SrTiO3 (space group P21/m, No. 11), (100) surface, 10.8-Å-thick slab
functional: DFT-PBEsol
surface energy γ: 0.90 J m⁻²

Mg3ZnAl3Ge2 (space group P31m, No. 157), neutral magnesium self-interstitial, 27-atom simulation cell, with respect to the elemental phases
functional: r²SCAN+SOC
remark: doubtful: it includes the strain energy of another functional's geometry
formation energy: 3.12 eV

La2MnRh4Ge3 (space group P-4m2, No. 115), neutral rhodium vacancy (site 2 of 3), 30-atom simulation cell, with respect to the elemental phases
functional: DFT-PBEsol
remark: not the ground state
formation energy: 2.12 eV

In3Ga2AlN6 (space group R3, No. 146)
functional: GFN1-xTB (tight binding)
elastic stiffness c44: 30.06 GPa
Poisson's ratio from the Hill-averaged bulk and shear moduli: 0.313
calculated Vickers hardness (empirical relation): 5.504 GPa

RhCu5, (010)-oriented film, approx. thickness 7 Å, Ni instead of the outermost Cu
functional: HSE12s
remark: doubtful
work function: 4.35 eV

orthorhombic SrHfO3 (space group Pnma, No. 62), substitutional indium on the hafnium site, site fraction 1/8
functional: r²SCAN+D3(BJ)
total magnetic moment per cell: 1 μB
highest spin moment of any atom: 0.122 μB

Ga2V2O7 (space group C2/m, No. 12), (010) surface, 12.8-Å-thick slab
functional: PET-OMat-S (machine-learned potential)
surface energy γ: 0.75 J m⁻²

Co3PdNi2 (space group P-6m2, No. 187)
functional: vdW-DF2
total magnetic moment per atom: 1.09 μ_B/atom

PdSbF6 (space group Fm-3m), (001) surface, 8.3 Å film
functional: MGGAC
density of states within about 0.2 eV of the Fermi energy: 0.620 states/eV per atom

Ge5Si7 (space group Pm, No. 6)
functional: DFT-HSE06
theoretical largest energy gap near the Fermi level: 0.909 eV
theoretical occupied-unoccupied gap: 0.909 eV

Ca5In (space group P4/mmm, No. 123), neutral calcium vacancy (site 2 of 3), supercell size: 24 atoms
functional: DFT-r2SCAN
density of states within about 0.4 eV of the Fermi energy: 0.900 states/eV per atom

Mg2TiO4 (space group Pbam), Bi substituting for Ti, 1 in 4
functional: DFT-r2SCAN
lattice parameter a: 5.123 Å
unit cell dimension b: 9.722 Å
cell length c: 3.020 Å
average bond length at the dopant site (6 nearest neighbors): 2.186 Å
change in average atomic volume: 5.411 %

Sn2Si3C2Ge3 (space group C2), neutral Ge-on-C antisite, 30-atom cell, from the pure elements
functional: DFT-HSE06
remark: doubtful: it includes the strain energy of another functional's geometry
formation energy: -0.41 eV

MoSi2-type Ti2Pd (space group I4/mmm), In substituting for Ti, 1 in 18
functional: DFT-HSE06
density of states within about 0.4 eV of the Fermi energy: 0.567 states/eV per atom

NiPbF6 (space group R-3, No. 148)
functional: DFT-HSE06
highest spin moment of any atom: 1.804 μB

Mg7Y3Ru (space group P63/mmc, No. 194), substitutional nickel on the ruthenium site, site fraction 1/4
functional: DFT-HSE06
energy of substitution: 0.45 eV